Calculated properties

TiO₂ anatase, fully optimized at 0 GPa, space group I41/amd, anatase prototype axes, a ≤ b by DFT-PBEsol (remark: the same calculation in r2SCAN+rVV10 missed its lab check) -> soft-mode frequency along a 225 cm-1, soft-mode frequency along b 225 cm-1, soft-mode frequency along c 326 cm-1, soft-mode share of the ionic permittivity along a 0.82, soft-mode share of the ionic permittivity along b 0.82, soft-mode share of the ionic permittivity along c 1